Simulation summary

Na₂SrSnCl₆ (#146); DFT-PBEsol; bulk modulus: 23 GPa